Calculated properties

When the band of the N-H stretch of NH bonded to two Si (2 modes per cell) on amorphous Si3N4 with 4.3 F and 4.3 NH per nm² (1.2 nm² cell) is calculated with PBEsol (remark: not checked against measurements; one small patch, and a learned potential made the glass; rough, from few k-points), the IR intensity per cell summed over both in-plane directions is 18 km/mol.
We ran r2SCAN on yttrium at the [1-10] tilt Σ11 (113) symmetric coincidence-site-lattice grain boundary in FCC Cu (most stable site, solute coverage of 1 atom per 0.85 nm²) and found that its d_min(Y-Cu) at the Y solute is 2.66 Å, its QTAIM charge of the Y solute is 1.56 e and its Voronoi volume of the Y solute is 14.5 Å^3.
When the band of the symmetric Hf-O stretch of O bonded to Hf and Si (mixed with the Si-O stretch of O bonded to Hf and Si; one mode per cell) at the reacting site after the step O-H* + O-HfCl3* → (O)2HfCl2* + HCl (earlier: HfCl4 binds at O-H and loses Cl as HCl) on Si(100)-(2×1), with one OH and one H on each dimer, and every OH on the same side of the row (1.2 nm² cell) is calculated with r2SCAN+rVV10 (remark: the product may have lower forms), the vibrational frequency in the harmonic approximation is 531 cm⁻¹ and the vibrational wavenumber in the harmonic approximation with hydrogen exchanged for deuterium is 541 cm⁻¹.
When interstitial P in zinc-blende GaP in F-43m (charge 0, Cs symmetry, atom: the defect's P, with 1 P and 1 Ga as neighbours) is calculated with r2SCAN, the Einstein frequency along the stiffest axis (all other atoms fixed) is 436 cm⁻¹, the Einstein wavenumber along the intermediate principal axis (all other atoms fixed) is 302 cm⁻¹ and the Einstein-oscillator wavenumber ν̃_E for one atom vibrating along its axis of smallest force constant in an otherwise rigid lattice is 127 cm⁻¹.
We ran r2SCAN-D4/SMD//B3LYP-D4 on the aqueous oxidation of the Si-Ge bond of Si(GeH3)2F-GeH3 (a cluster model of SiGe) by HO2⁻ (3 further explicit waters, etchant at 1 mol/L, multistep oxidation) (remark: this method missed its lab check; another of the molecules may react from a side branch more easily; ωB97M-V's barriers for Ge and SiGe are far above those from measured etch rates) and found that its Gibbs free energy barrier at 25 °C (largest rise from the reactants or any preceding minimum) is 25.2 kJ mol⁻¹ and its decadic logarithm of the Eyring–Polanyi rate per bond in s⁻¹ at 25 °C with etchant at 1 mol dm⁻³ is 8.4.
We ran r2SCAN on Al at the Σ7 (321)[-111] symmetric tilt grain boundary in fcc Ir (substituting for Ir 2.0 Å from the boundary plane, one solute atom per 0.83 nm²) (remark: this method missed its lab check) and found that its E_seg vs. substitutional solute in bulk Ir (E_seg < 0: segregation favored) is 0.02 eV.
When the reaction SiCl4* → SiCl3* + Cl* on Si-terminated NiSi2(111) precovered with 5.2 Cl per nm² (1.15 nm² cell) is calculated with RPBE//rev-vdW-DF2 (remark: it binds differently on the clean surface), the difference in gas-referenced transition-state energy between the covered and clean surfaces (covered − clean) is 0.67 eV.
When gaseous YCl2(NHtBu) (name: (tert-butylamido)dichloroyttrium) is calculated with binary-encounter-Bethe (BEB) theory on G0W0 levels//ωB97X-D3(BJ) (remark: not checked against measurements), the total electron-impact ionization cross section at 70 eV is 25.6 Å², the total electron-impact ionization cross section at 100 eV is 24.7 Å², the total electron-impact ionization cross section at 200 eV is 19.3 Å², the total electron-impact ionization cross section at 500 eV is 11.1 Å² and the total electron-impact ionization cross section at 1000 eV is 6.71 Å².
We ran r2SCAN+rVV10//rev-vdW-DF2 on the reaction HCOOH* → COOH* + H* on Mo(321) precovered with 2.4 (Cp) per nm² (1.67 nm² cell) (remark: not checked against measurements; the layer has a lower arrangement that the search missed) and found that its ΔE of reaction with adsorbates at infinite separation is -0.36 eV.
We ran harmonic transition-state theory on RPBE//rev-vdW-DF2 on the elementary step *TiBr4 → *TiBr3 + *Br on Si-terminated C54-TiSi2(111) in the presence of 8.8 preadsorbed CH3 per nm² (supercell area of 1.36 nm²) (remark: the surface itself rearranges; the layer rearranges into a higher form than its reference, and a lower one may exist; may include a further rebuilding of the surface; may be too fast, as any rise to the separated fragments isn't counted; the reactant is unbound in this method, so this means little) and found that its log10 kf(200 °C) in s⁻¹ is -13.5, its log10 kf(300 °C) in s⁻¹ is -9.1 and its log10 kf(400 °C) in s⁻¹ is -6.0.
We ran PBEsol on HSE06 geometries on Ge-site Au in rutile germanium oxide in P42/mnm (charge -1, spin 1, about D2h symmetry, nucleus: Ge with 6 O at 1.84 to 1.91 Å, 3.44 Å from the atom with the most spin, mean of 4 alike) and found that its nuclear quadrupole coupling constant CQ of ⁷³Ge is 10.3 MHz and its integrated spin magnetization in the atom's Voronoi volume is 0.002 electrons.
We ran HSE06 ΔSCF on r2SCAN geometries on an O atom (neighbours Zn at 1.89 Å (which has 4 O), Zn at 1.91 Å (4 O), Ga at 2.15 Å (4 O), In at 2.44 Å (4 O); 3.12 Å from the defect) at an O vacancy holding one H (charge -1; as H on metal; the missing O was bonded to 1 In, 1 Ga and 2 Zn; nearest metals Zn at 1.9 Å, Zn at 2.0 Å, Ga at 2.0 Å, In at 2.2 Å and Zn at 2.8 Å) in a-In–Ga–Zn–O with cation ratio In:Ga:Zn = 1:3:6 (remark: not checked against measurements; a learned potential made the glass; it may ionize in a larger cell; metals trap two of the electrons, and in HSE06 such forms are almost never as stable as charge +1; without the cell's charged background, about 0.2 eV higher per unit of positive charge) and found that its ΔBE(O 1s) relative to the O mean in the defect-free film is -1.39 eV.